First-principles data

hydroxylated m-ZrO₂(1̄11) with 4.5 bridging OH/nm², reaction O-H* + HfCl4 → O-HfCl3* + HCl at a full inhibitor layer of ethanol (bound by EtOH + OH* → C2H5O* + H2O; 4.5 per nm²), less one molecule per cell,, A = 1.33 nm², P = 10 Pa / transition-state theory on rev-vdW-DF2//r2SCAN+rVV10 (remark: not checked against measurements; from a constrained structure, not a true saddle; the true top may be higher; with estimated vibrations) / Arrhenius activation energy at 250 °C, relative to the adsorbed state: 0.66 eV / log10 of the rate constant from the adsorbed state in s⁻¹ at 250 °C: 6.8 / log10 of the reactive sticking probability at 250 °C: 0.0
cubic zinc-blende Al₀.₈₃Sc₀.₁₇N with 8.33% of the cations substituted by La, fully relaxed, single Al₃₆Sc₈La₄N₄₈ SQS / r2SCAN+rVV10 / effective coordination number of Al: 4.0 / mean bond length of aluminum atoms: 1.913 angstrom / effective coordination number of Sc: 4.0 / mean bond length of scandium atoms: 2.076 angstrom / effective coordination number of La: 4.0 / mean bond length of lanthanum atoms: 2.320 angstrom
t-ZrO₂:Ba (P42/nmc) with 6.25% Ba on the cation sublattice and 3.12% charge-compensating V_O on the O sublattice, fully relaxed, single Zr₃₀Ba₂O₆₂ SQS / DFT (PBEsol) (remark: not checked against measurements; the tetragonal cell is distorted, and is tetragonal only on average) / pseudocubic lattice parameter, shortest axis: 5.112 angstrom / bpc (apc ≤ bpc ≤ cpc): 5.129 angstrom / longest pseudocubic lattice constant: 5.204 angstrom
hydroxyl-covered monoclinic HfO₂(1̄11) with OH densities of 2.3 nm⁻² (terminal) and 2.3 nm⁻² (bridging), surface O atom (bonded to Hf, and to Hf of the adsorbate; 0.3 Å above the adsorbate-free surface's top heavy atom) beside the adsorbed product of the step O-H* + O-Hf(NEt2)3* → (O)2Hf(NEt2)2* + HNEt2 (earlier: Hf(NEt2)4 binds at O-H and loses NEt2 as HNEt2), 0.76 nm⁻² coverage / r2SCAN+rVV10 (remark: the product may have lower forms) / internuclear distance of the oxygen-hafnium bond: 2.00 angstrom / surface–adsorbate O–Hf bond length: 1.93 angstrom
CH₃NH₂(ads) → CH₂NH₂(ads) + H(ads) on the Rh(111) surface / harmonic transition-state theory on rev-vdW-DF2 (remark: this method missed its lab check on barriers) / log10 of the forward rate constant in s⁻¹ at 200 °C: 5.8 / log10 of the forward rate constant in s⁻¹ at 300 °C: 6.9 / log10 of the forward rate constant in s⁻¹ at 400 °C: 7.7 / log10 of the reverse rate constant in s⁻¹ at 300 °C, per site at unit coverages: 5.7 / log10 of the probability of reaction per surface impingement from the gas at 300 °C: 0.0
CCC(C)O_ads on ruthenium (101̄1) / rev-vdW-DF2 / shortest adsorbate-to-substrate C–Ru bond distance: 2.03 angstrom / longest C-C bond length in the adsorbate: 1.50 angstrom / r(C–O) within the adsorbate: 1.21 angstrom
CF₃⁺ formation by elimination of neutral C₂F₃ from gas-phase C₃F₆⁺, parent molecule: hexafluoropropene / ωB97M-V//ωB97X-D3(BJ) (remark: not checked against measurements) / E_diss at 0 K: 3.40 eV
reaction Mo((CH3)3CN)(NH2)* → Mo((CH3)3CN)(NH)* + H* on Mo/N-terminated β-Mo2N(001) / rev-vdW-DF2 (remark: the program warned about an electronic state) / breaking N-H bond distance at the TS: 1.46 angstrom / imaginary frequency of the transition state (magnitude, rigid slab): 1318 cm^-1 / Q_ads^TS (Bader, net): -0.84 e / ZPVE correction to the forward barrier height: -0.19 eV
amorphous phase of In-Ga-Zn-O with 3:2:1 cation stoichiometry, O atom (bonded to 1 In and 2 Ga; 3.05 Å from the defect) at an O vacancy holding one H (charge -1; as H on metal; the missing O was bonded to 3 In and 1 Ga; nearest metals Ga at 2.0 Å, In at 2.3 Å, In at 2.3 Å, In at 2.8 Å and Zn at 3.5 Å) / HSE06 on r2SCAN geometries (remark: such values missed their lab check; a learned potential made the glass; it may ionize in a larger cell; metals trap two of the electrons, and in HSE06 such forms are almost never as stable as charge +1; includes a lasting rearrangement of the glass) / NQCC C_Q for ¹⁷O: 6.00 MHz
CoHCl(ads) → CoCl(ads) + H(ads) on CoAl(110) with mixed Al/Co termination / RPBE//rev-vdW-DF2 (remark: this method puts whole depositions too far uphill; the program warned about an electronic state) / reaction energy with each species adsorbed separately: -0.34 eV
NiSi [Pnma], free-standing 1.84 nm thick (010) film, 11 atomic layers, with 3.5 N atoms/nm² adsorbed in an ordered layer on the top face, 300 K, current along [001] / r2SCAN meta-GGA (remark: not checked against measurements) / width-normalised ballistic conductance for a chemical potential shift of -0.2 eV: 8.03 G₀/nm / width-normalised ballistic conductance for a chemical potential shift of -0.1 eV: 7.64 G₀/nm / width-normalised ballistic conductance for a chemical potential shift of +0.1 eV: 7.79 G₀/nm / width-normalised ballistic conductance for a chemical potential shift of +0.2 eV: 8.21 G₀/nm
low-density amorphous InGaZnO₄ (5.53 g/cm³), In atom (bonded to 6 O; to 5 O without the defect; 3.78 Å from the defect) at interstitial H (charge -1; as H on metal; nearest metals Ga at 1.7 Å, Zn at 1.8 Å, Zn at 2.1 Å, Zn at 3.3 Å and Ga at 3.7 Å) / r2SCAN meta-GGA (remark: such values missed their lab check, which had only other elements; a learned potential made the glass; usually not the lowest form at this charge; includes a lasting rearrangement of the glass) / indium-115 quadrupolar coupling C_Q: 338 MHz / quadrupolar asymmetry parameter ηQ: 0.66
step in which adsorbed NH₂ and adsorbed O react to give adsorbed NH and adsorbed OH on Cu(111) / r2SCAN+rVV10//rev-vdW-DF2 (remark: not checked against measurements) / reaction energy with each species adsorbed separately: -0.21 eV
gas-phase reaction WF5I → WF5 + I / a collision-limit estimate on r2SCAN-D4//PBE0-D3(BJ) (remark: not checked against measurements) / log₁₀ of the upper-bound high-pressure-limit rate coefficient in s⁻¹ at 200 °C: -4.9 / log₁₀ of the upper-bound high-pressure-limit rate coefficient in s⁻¹ at 300 °C: -1.0 / log₁₀ of the upper-bound high-pressure-limit rate coefficient in s⁻¹ at 400 °C: 1.7
amorphous phase of In-Ga-Zn-O with 3:1:1 cation stoichiometry, O atom (neighbours Ga at 1.88 Å (which has 4 O), In at 2.15 Å (3 O), In at 2.24 Å (5 O), In at 2.52 Å (6 O); 3.09 Å from the defect) at an O vacancy (charge +1; the missing O was bonded to 2 In and 1 Zn; nearest metals In at 1.5 Å, In at 2.5 Å, Zn at 2.7 Å, Ga at 3.2 Å and In at 3.5 Å) / r2SCAN meta-GGA (remark: a learned potential made the glass; this form is never the stable one in HSE06) / site-projected s spin magnetisation (PAW sphere): 0.005 electrons / p-orbital spin population in the atom's PAW sphere: 0.055 electrons
clean InP(110), reaction Sb (adatom) + P (top layer) → Sb (top layer) + P (adatom) (incorporation of an adatom), 1.47 nm² cell / r2SCAN+rVV10 (remark: charges from the smooth valence density) / Bader charge of the Sb atom (as an adatom): 0.03 e
wurtzite GaN with 33.3% Gd on the cation sublattice, (0001) film, -1% biaxial strain, one Ga₃₂Gd₁₆N₄₈ SQS, single-domain / r2SCAN meta-GGA (remark: not checked against measurements) / elastic tensor component C11: 227 GPa / elastic tensor component C12: 122 GPa / elastic tensor component C13: 117 GPa / elastic tensor component C33: 234 GPa / elastic tensor component C44: 51 GPa
α-cristobalite SiO2(101) with 4.9 single silanols per nm², reaction O-SiMe2(NMe2)* + O3 → O-SiMe(NMe2)(CH2-OOOH)* (oxidant's insertion; following O-H* + SiMe2(NMe2)2 → O-SiMe2(NMe2)* + HNMe2; the grafted Si is bonded to one O of the surface), 1.63 nm² cell / RPBE//r2SCAN+rVV10 (remark: not checked against measurements; an electron probably moves on adsorption; the surface has already gained unpaired spins) / energy of adsorption before reaction, with negative values for bound states: -0.09 eV
CH₃CH₂I(ads) → CH₂CH₂I(ads) + H(ads) on the Ir(111) surface / rev-vdW-DF2 (remark: this method missed its lab check; further bonds break past the saddle) / activation energy from the adsorbed reactant: 0.22 eV / transition-state energy referenced to the vapour-phase reactant: -0.96 eV
gas-phase dissociation InMe(nBu)⁻ → InMe⁻ + nBu / ωB97M-V//ωB97X-D3(BJ) (remark: not checked against measurements) / E_diss at 0 K: 2.11 eV
amorphous indium-zinc oxide (1:5 In:Zn), Zn atom (neighbours O at 1.84, 1.87 and 1.92 Å; nearest metal Zn at 2.89 Å; 2.66 Å from the defect) at an O vacancy (charge +2; the missing O was bonded to 3 In and 2 Zn; nearest metals In at 2.5 Å, In at 2.5 Å, Zn at 2.5 Å, In at 2.6 Å and Zn at 2.7 Å) / r2SCAN ΔSCF (remark: not checked against measurements; a learned potential made the glass; without the cell's charged background, about 0.2 eV higher per unit of positive charge) / core-electron binding energy shift ΔCEBE of Zn 2p from the Zn mean in the defect-free film: 0.62 eV
gallium monoarsenide, Fe interstitial (Feᵢ), dopant-favourable growth limit, μ_Fe − μ_Fe(elemental) = 0 eV / r2SCAN with HSE06 band edges (remark: a lower state may be missing; not checked against measurements) / formation energy at the VBM for charge state +2: 1.59 eV / formation energy at the VBM for charge state +1: 1.73 eV / formation energy at the VBM for charge state 0: 2.75 eV / formation energy at the VBM for charge state -1: 5.02 eV / energy of defect formation with the Fermi level at the gap centre: 2.40 eV
amorphous Al2O3, one H2O molecule, at one cell's lowest site, centred 2.1 Å from the nearest atom of the undisturbed glass, closest contact H to O 1.37 Å, at rest / r2SCAN+rVV10 (remark: a learned potential made the glass; for the intact gas, which may also react with the glass) / highest harmonic normal-mode frequency of the gas species with the glass network fixed: 3730 cm^-1 / 2nd highest harmonic frequency of the guest (host atoms fixed): 2170 cm^-1 / rigid-host harmonic frequency ω of guest mode 3 (in descending order of frequency): 1490 cm^-1 / 4th highest harmonic vibrational wavenumber of the guest in the rigid glass: 1210 cm^-1 / 5th highest harmonic vibrational wavenumber of the guest in the rigid glass: 860 cm^-1 / 6th highest harmonic vibrational wavenumber of the guest in the rigid glass: 680 cm^-1
Ti on Zr's site in a stack of monoclinic ZrO2(010) between TiN(001) electrodes, 2.0 Å from the electrode's outer plane at interface 1, at a site bonded to 1 N + 6 O, 9.2×10¹³ per cm² / DFT (PBEsol) (remark: one site in one model) / electron transfer to the electrode from the defect (QTAIM/Bader), number of electrons: -0.24 / net atomic charge of Ti from Bader analysis: 2.01 e